Calculated properties

According to r2SCAN+rVV10, Nb2I7Br (Pc) (no spin) has a density of 5.44 g/cm³ and a cohesive energy of 3.13 eV/atom.
At the r2SCAN+U+rVV10 level, CsTiCl4 (P4/mmm, #123) shows a density of 2.85 g/cm³ and an energy above competing phases of 121 meV/atom.
According to PBE, Lu7Ir2Te2 (Imm2) has a density of 11.10 g/cm³, an energy above competing phases of -50 meV/atom, a cohesive energy of 5.31 eV/atom and a states at Fermi level of 0.59 per eV per atom.
At the PBE level, Mn (P6/mmm, #191) shows a density of 8.20 g/cm³, an energy above competing phases of 128 meV/atom, a cohesive energy of 3.79 eV/atom and a states at Fermi level of 1.34 per eV per atom. Experiment gives Mn (I-43m) a cohesive energy of 67 kcal/mol (300 K). Experiment gives Mn (body-centred cubic) a density of 7.43 g/cm³.